{"compound": "CHCHO(ads) → C2H2(ads) + O(ads) on the W(110) surface", "method": "RPBE//rev-vdW-DF2", "activation barrier from the adsorbed reactant [eV]": 0.24}
{"compound": "amorphous InGaZnO_x (In/Ga/Zn molar ratio 4/1/1)", "system": "O atom (neighbours In at 2.17 Å (which has 6 O), In at 2.20 Å (6 O), In at 2.35 Å (6 O), In at 2.36 Å (5 O); 3.47 Å from the defect) at an O vacancy holding one H (charge -1; as H on metal; the missing O was bonded to 4 In; nearest metals In at 1.8 Å, In at 2.0 Å, In at 2.6 Å, In at 2.8 Å and In at 3.4 Å)", "method": "LAK ΔSCF on r2SCAN geometries", "remark": "not checked against measurements; a learned potential made the glass; it may ionize in a larger cell; metals trap two of the electrons, and in HSE06 such forms are almost never as stable as charge +1; without the cell's charged background, about 0.2 eV higher per unit of positive charge", "core-level O 1s binding-energy shift (relative to its element's mean in the defect-free film) [eV]": -0.36}
{"compound": "low-density amorphous structure of InGaZnO4 at 5.53 grams per cubic centimetre", "system": "Ga atom (bonded to 4 O at 1.84 to 1.86 Å), undefected host, quenched structure no. 8", "method": "LAK on r2SCAN geometries", "remark": "such values missed their lab check; a learned potential made the glass; the sign means little, as η is near 1", "quadrupole coupling C_Q of ⁷¹Ga [MHz]": -6.9}
{"compound": "hydrogen-passivated (2×1) reconstruction of the silicon (001) surface, outside the reaction site", "system": "reaction SiCl2(g) → SiCl2* (addition to dangling bonds; the Si atom bridges the two sites) at the two atoms of one dimer (bare Si and bare Si), A = 2.36 nm² per surface cell", "method": "RPBE//r2SCAN+rVV10", "remark": "not checked against measurements; one of the step's bonds has already formed", "adsorption energy before reaction (negative if bound) [eV]": -1.31}
{"compound": "a free-standing (110) film of 6 cation layers cut from tetragonal (P42/nmc) Hf0.5Zr0.5O2", "system": "indexed on a 3.6 × 3.6 × 5.2 Å cell, Hf and Zr in alternate planes, bare", "method": "r2SCAN on r2SCAN+rVV10 geometries", "remark": "not checked against measurements; it may have no barrier to the lower form; only metastable", "surface energy (mean of both faces) [J/m2]": 1.9, "energy relative to the bulk monoclinic (P21/c) phase [meV per cation]": 637.9, "magnitude of the difference between its faces' vacuum levels [eV]": 0.01}
{"compound": "Si42C10O64 model of amorphous silicon oxycarbide containing 9 at.% carbon and no hydrogen", "system": "one triplet O2 molecule, one simulation cell's bottleneck, Si12C1O11 ring, centered 2.94 Å from the closest atom of the pristine glass, closest contact O···O = 2.63 Å", "method": "r2SCAN+rVV10", "remark": "the glass is a bond-switching model; the search can miss sites where the gas takes an electron or reacts; the barrier is only a lower bound for its path", "length of the hop over the barrier [Å]": 1.6, "largest net move of an atom of the glass in the hop over the barrier [Å]": 0.0, "barrier of that single hop from its shallower side (at coarser settings) [eV]": 0.25, "barrier of that single hop from its deeper side (at coarser settings) [eV]": 0.26}
{"compound": "Pb atom dissolved interstitially in amorphous Si3N4", "system": "EF = (E_VBM + E_CBM)/2", "method": "r2SCAN+rVV10 on r2SCAN geometries", "remark": "not checked against measurements; a learned potential made the glass; no lower charge was tried; the guest binds to a flaw of the glass in some cells", "most stable charge state [e]": 0.00}
{"compound": "EI fragmentation of gaseous In(NH2) to In⁺ (In(NH2) + e⁻ → In⁺ + NH2 + 2e⁻)", "method": "ωB97M-V//ωB97X-D3(BJ)", "remark": "not checked against measurements", "thermochemical threshold energy at 0 K [eV]": 8.81}
{"compound": "Mo/o-Hf0.5Zr0.5O2/Mo stack in short circuit ((001)-oriented Pca2_1 film, (110)-oriented metal)", "system": "8 cation planes thick, ordered alloy, bcc Mo strained to fit the film, abrupt single-domain model, polarization counted from cubic fluorite, with 1/6 O added for each outermost cation at its top interface, at the bottom electrode", "method": "RPBE on r2SCAN+rVV10 geometries", "remark": "the same calculation in r2SCAN+rVV10 missed its lab check; includes any change in the interface's bonding", "change in the electron barrier on polarization switching (pointing away from the electrode minus toward it) [eV]": 0.11}
{"compound": "carbon", "space_group": "Fd-3m", "system": "substitutional titanium (Ti_C), neutral charge state", "method": "r2SCAN", "on-site force constant of Ti (softest direction) [eV/Å²]": 18.7, "on-site force constant of Ti (intermediate direction) [eV/Å²]": 59.3, "on-site force constant of Ti (stiffest direction) [eV/Å²]": 59.3}
{"compound": "reactant complex (RC) for Al(CH3)2Cl + (CH3)2NNH2 → Al(CH3N(CH3)NH)(CH3)2 + HCl (protolysis, gas phase)", "system": "spin-zero state", "method": "ωB97X-D3(BJ)", "H-Cl distance (bond that the reaction forms) [Å]": 2.50, "H-Cl Mayer bond order (bond that the reaction forms)": 0.06}
{"compound": "AlMe2Cl adsorbed on α-cristobalite SiO2(101) with 4.9 Cl per nm²", "system": "adsorbed as the whole molecule, 0.61 per square nanometre", "method": "RPBE-D3//r2SCAN+rVV10", "remark": "not checked against measurements; at best metastable, as a reacted form is lower in r2SCAN+rVV10", "adsorption energy (against half a free [AlMe2Cl]2 molecule) [eV]": 0.23}
{"compound": "polar dissociation of an isolated IrO2Br molecule to IrOBr⁺ and O⁻ by electron impact", "method": "r2SCAN-D4//ωB97X-D3(BJ)", "remark": "not checked against measurements", "thermochemical threshold energy at 0 K [eV]": 13.48}
{"compound": "amorphous Al2O3 bearing 7.2 OH groups per square nanometer", "system": "N atom (bonded to 2 C and Si, and to Al of the surface) of intact adsorbed trimethyl(pyrrolidino)silane, θ = 0.90 nm⁻²", "method": "r2SCAN ΔSCF on r2SCAN+rVV10 geometries", "remark": "its lab check passed, but had no case like this; one small patch, and a learned potential made the glass; the surface is metastable, as it has a lower form; a bond of the surface opens", "core-level N 1s binding energy (from the vacuum level of the adsorbate-free surface, calibrated to one measured line) [eV]": 404.71}
{"compound": "HfI4/β-Mo2N(001) adsorption system, bare surface", "system": "adsorbed as the whole molecule, 0.69 per square nanometre", "method": "r2SCAN+rVV10", "remark": "the surface is metastable, as it has a lower form", "shortest bond from adsorbate Hf to surface Mo [Å]": 2.89, "shortest bond from adsorbate I to surface Mo [Å]": 2.85, "largest change in Hf-I bond length on adsorption [Å]": 0.271}
{"compound": "isolated neutral Li–Rh atom pair", "system": "lowest state found, referenced to the free atoms", "method": "scalar-relativistic MP2", "remark": "not checked against measurements", "interaction energy (0.35 Å apart) [eV]": 806.8, "interaction energy (0.4 Å apart) [eV]": 564.9, "interaction energy (0.45 Å apart) [eV]": 403.5, "interaction energy (0.5 Å apart) [eV]": 294.2, "interaction energy (0.6 Å apart) [eV]": 165.4, "interaction energy (0.7 Å apart) [eV]": 97.69}
{"compound": "a single Cr adatom on bare TiN(111), ending in Ti", "method": "transition-state theory on r2SCAN+rVV10 with rev-vdW-DF2's prefactor", "remark": "this method missed its lab check on barriers; the program warned about an electronic state; the slab's magnetism may be an artefact", "rate per path of hopping in the easiest direction (25 °C) [s⁻¹]": 3.9e+10, "rate per path of hopping in the easiest direction (100 °C) [s⁻¹]": 8.7e+10}
{"compound": "amorphous In-Ga oxide (In:Ga = 3:1)", "system": "In atom (bonded to 4 O and 1 H; to 5 O without the defect; 1.93 Å from the defect) at an O vacancy holding one H (charge -1; as H on metal; the missing O was bonded to 2 In and 1 Ga; nearest metals In at 2.0 Å, In at 2.0 Å, In at 3.4 Å, In at 3.4 Å and In at 3.5 Å)", "method": "HSE06 on r2SCAN geometries", "remark": "such values missed their lab check, which had only other elements; a learned potential made the glass; metals trap two of the electrons, and in HSE06 such forms are almost never as stable as charge +1", "quadrupole coupling C_Q of ¹¹⁵In [MHz]": -118}
{"compound": "TaN", "space_group": "P-6m2", "system": "WC-type structure, in compression along [2-1-10], other stresses relaxed", "method": "r2SCAN", "distance between the Ta-N neighbours that the load stretches most (at 0% compressive strain) [Å]": 2.226, "distance between the Ta-N neighbours that the load stretches most (at 0.8% compressive strain) [Å]": 2.229, "distance between the Ta-N neighbours that the load stretches most (at 2% compressive strain) [Å]": 2.233, "distance between the Ta-N neighbours that the load stretches most (at 4% compressive strain) [Å]": 2.240, "distance between the Ta-N neighbours that the load stretches most (at 6% compressive strain) [Å]": 2.246, "distance between the Ta-N neighbours that the load stretches most (at 8% compressive strain) [Å]": 2.252}
{"compound": "ruthenium", "space_group": "P63/mmc", "system": "cleavage fracture on a (0001) plane decorated with P_Ru substitutional defects, P coverage 3.95 atoms nm⁻² or 1 per 4 primitive 1×1 cells, no net cell charge, cleavage through a 2.13 Å interlayer gap", "method": "r2SCAN", "traction (at a rigid opening of 2.2 Å) [GPa]": 6.08}
{"compound": "substitutional Cl at the O site in a-InGaZnO with In:Ga:Zn = 1:1:2", "system": "Fermi level at the conduction band edge, reference states ½Cl2 and ½O2, oxygen site with original nearest neighbors Ga (1.88 Å) and Zn (2.02, 2.07, 2.08 Å)", "method": "r2SCAN", "remark": "a learned potential made the glass; not checked against measurements; one site in one model; may include the glass's own relaxation; in a larger cell the conduction band may take its electrons", "formation energy (charge -1) [eV]": 4.00}
{"compound": "polar orthorhombic (Pca21) HfO2 with Y on 3.12% of the cation sites and Nb on 3.12% of the cation sites", "system": "stress-free, one quasi-random Hf30YNbO64 cell, uniform polarization reversal with the polar and spacer layers swapping roles", "method": "LDA", "remark": "not checked against measurements; another path to the same state is lower", "switching barrier [meV per formula unit]": 129.5}
{"compound": "an O vacancy near the interface of amorphous ZrO2 on amorphous Al2O3", "system": "3.0 Å into the amorphous Al2O3 from interface 1, at a site bonded to 3 Al", "method": "TASK", "remark": "one site in one model; a metastable level in HSE06; the glass itself may hold the carrier; not converged with the cell's size; a lower structure may be missing; the same calculation in HSE06 missed its lab check", "transition level above valence band of amorphous ZrO2 (+2/+1) [eV]": 4.24}
{"compound": "reaction 1/2 Ni2Si(s) + SiH2Cl2(g) → NiSi(s) + 1/2 SiCl4(g) + H2(g)", "method": "RPBE//rev-vdW-DF2", "remark": "not checked against measurements", "electronic reaction energy [eV]": -0.11, "reaction free energy with each gas at 1 bar (200 °C) [eV]": -0.28, "reaction free energy with each gas at 1 bar (300 °C) [eV]": -0.31, "reaction free energy with each gas at 1 bar (400 °C) [eV]": -0.34}
{"compound": "amorphous In-Ga-Zn oxide (In:Ga:Zn = 1:3:2)", "system": "O atom (of a hydroxyl; neighbours Zn at 2.04 Å (which has 4 O), In at 2.13 Å (5 O), Zn at 2.36 Å (5 O); H at 0.971 Å; 0.97 Å from the defect) at interstitial H (charge +1; as a hydroxyl; nearest metals Zn at 2.4 Å, Zn at 2.5 Å, In at 2.6 Å, Zn at 2.7 Å and Zn at 3.0 Å)", "method": "r2SCAN", "remark": "such values missed their lab check; a learned potential made the glass", "quadrupole coupling C_Q of ¹⁷O [MHz]": -5.97, "field-gradient asymmetry η": 0.77}
{"compound": "reactant complex (RC) for the ligand-exchange reaction Al(CH3)2Cl + AlI3 → Al(CH3)2I + AlClI2 in the gas phase", "system": "spin-zero state", "method": "ωB97M-V//ωB97X-D3(BJ)", "remark": "not checked against measurements", "enthalpy at 298 K relative to the separated reactants [kJ/mol]": -85.7}
{"compound": "molybdenum disulfide", "system": "Mo recoil, 2H polytype, bonded to 6 S, 150-atom cell at 0 K, at r2SCAN+rVV10's lattice, kicked about 3° off the line of one of its bonds, towards that neighbour, 3° from pointing at a bonded neighbour, 130° from the c axis, on a line that passes 0.1 Å from the S atom 2.4 Å ahead, one trajectory after a recoil of 17.2 eV", "method": "r2SCAN molecular dynamics", "time of the highest potential energy [fs]": 135.7, "distance of the struck atom from its site (at the highest potential energy) [Å]": 2.41, "closest Mo-Mo approach in the cell [Å]": 2.43, "closest Mo-S approach in the cell [Å]": 1.81, "closest S-S approach in the cell [Å]": 1.78}
{"compound": "MoO2F* → MoO2* + F* on Mo(110) already carrying 16.9 × 10¹⁴ Si adatoms/cm²", "system": "in-plane cell area 1.12 nm²", "method": "RPBE//rev-vdW-DF2", "remark": "the barrier may be too high, as the path starts above the reactants' lowest state", "reverse activation barrier from the separately adsorbed products [eV]": 1.38, "energy of the transition state less that on the clean surface, both relative to the gas [eV]": 1.65}
{"compound": "amorphous InGaZnO_x (In/Ga/Zn molar ratio 5/1/6)", "system": "O atom (bonded to 2 In and 2 Zn; to 1 In and 2 Zn without the defect; 2.81 Å from the defect) at an O vacancy holding one H (charge -1; as H on metal; the missing O was bonded to 2 In and 2 Zn; nearest metals Zn at 2.0 Å, Zn at 2.1 Å, In at 2.1 Å, In at 2.3 Å and In at 3.7 Å)", "method": "r2SCAN", "remark": "not checked against measurements; a learned potential made the glass; metals trap two of the electrons, and in HSE06 such forms are almost never as stable as charge +1; includes a lasting rearrangement of the glass; without the cell's charged background, about 0.2 eV higher per unit of positive charge; with the core hole its sign may differ", "initial-state O 1s binding-energy shift (relative to its element's mean in the defect-free film) [eV]": -0.01, "initial-state O 1s binding-energy shift (relative to the same atom without the defect) [eV]": 0.24}
{"compound": "Ti in place of one Pd atom in the top plane of the Pd(100) surface", "method": "rev-vdW-DF2", "remark": "this method missed its lab check on pure metals", "substitution energy (Ti taken from solid Ti, Pd returned to solid Pd) [eV]": -2.63, "segregation energy (from the like site 3.9 Å deep, negative if this site is favored) [eV]": 0.73}
{"compound": "scandium monosilicide", "space_group": "Cmcm", "system": "randomly distributed substitutional Si on Sc sites, concentration 12% on the scandium sublattice, 6.2 per 100 sites overall", "method": "PBEsol", "remark": "many defects may have changed form on relaxing", "typical distance from Sc to the nearest Sc [Å]": 3.28, "typical distance from Sc to the nearest Si [Å]": 2.72, "typical distance from Si to the nearest Si [Å]": 2.40}
{"compound": "a free-standing (110) film of 6 cation layers cut from tetragonal (P42/nmc) ZrO2", "system": "indexed on a 3.6 × 3.6 × 5.2 Å cell, 2×1 cell, bare, held to its symmetry", "method": "HSE06 on r2SCAN+rVV10 geometries", "remark": "this method missed its lab check; keeps its phase only while its symmetry is held; the k-mesh can miss a band edge", "ionisation energy (from the bulk band edge, mean of both faces) [eV]": 9.24}